Compound, Space group, System, Functional, Remark, Solution energy (against bulk Cd) [eV]
Ir, "Fm-3m, no. 225", substitutional Cd impurity, r2SCAN meta-GGA, not checked against measurements, 1.05